First-principles data

- TaTi2Co9 [P-3m1]: r²SCAN+rVV10 ΔEf -0.09 eV per atom